DFT results

Ir8Nb in I4/mmm, (110) surface, 11.6 Å thin film
functional: TM
work function: 5.25 eV